formula; space group; system; functional; remark; largest local spin magnetic moment μ_spin [μB]
CsNdHgSe3; Cmcm; -; MS0; -; 2.623
MoGeO₄; I4₁md, no. 109; -; HSE06 hybrid DFT; doubtful: differences from other cells or methods may come from unequal k-meshes, smearings or other settings; 1.280
LiH3NI; P21; neutral H vacancy (site 1 of 3), 24-atom cell; rVV10; doubtful: differences from other cells or methods may come from unequal k-meshes, smearings or other settings; 0.290
RbCaBrI2; P21/m; Te substituting for Br, 1 in 6; DFT (PBEsol); doubtful: the result may have an error that comes from the set-up or the analysis; 0.549
BeY₃CrS₇; P6₃, no. 173; -; r²SCAN+rVV10; not the ground state; 2.831
NiTeO₂; R3̄m, no. 166; neutral Te-on-Ni antisite defect, 32-atom simulation cell; HISS; -; 1.763
gadolinium niobate (GdNbO₄); C2/c, no. 15; -; optPBE-vdW; -; 6.770
Mn2CuAs2O8; P-1; (001) surface, 6.2 Å film; DFT (PBEsol); -; 3.891
CuZnF5; C2/c; -; r²SCAN+D4; not the ground state; 1.232
TmAgSe2; P212121; -; HSE06 hybrid DFT; -; 1.940
LaCo₂; Fd3̄m, no. 227; substitutional Rh impurity at the Co site, Rh doping level: 25%; DFT (PBEsol); -; 0.760
strontium zinc oxide (SrZnO₂); R3̄m, no. 166; substitutional N impurity at the O site, substituted fraction x = 1/14; DFT (PBEsol); doubtful: two programs disagree under PBEsol; 0.278
Cu₂FeGeSe₄; Fmm2, no. 42; -; HSE06 hybrid DFT; -; 3.431
Ca₂VMnO₇; Cm, no. 8; -; r²SCAN+rVV10; -; 1.493
Cu₃GeO₄; Pmn2₁, no. 31; (110) slab, thickness t = 8.3 Å; HSE06 hybrid DFT; -; 0.574
MnPbTeO₆; P312, no. 149; (112̄0) slab, thickness t = 10.2 Å; r²SCAN+rVV10; not the ground state; 2.587
AlVO₃; C2/m, no. 12; -; HSE06 hybrid DFT; -; 1.865
Mg₄Sc₅Ni; P4/mmm, no. 123; -; r2SCAN meta-GGA; doubtful: a missing or small moment may come from starting with too little spin, or none; 0.001
MnSb₄Se₇; C2/m, no. 12; -; r²SCAN+rVV10; not the ground state; 4.500
Co₂TiSnO₆; R3, no. 146; -; PBEsol+U; -; 2.739
Mn₄AlC₂As; P6̄m2, no. 187; -; HSE06 hybrid DFT; -; 2.845
La₂NiTiO₆; P2₁/c, no. 14; (010) slab, thickness t = 8.3 Å; HSE06 hybrid DFT; -; 1.737
SrCuCo₂F₈; Cmmm, no. 65; (010) slab, thickness t = 7.2 Å; HSE06 hybrid DFT; -; 2.717
K2MnCl4Br2; I4/mmm; -; OFR2; -; 2.937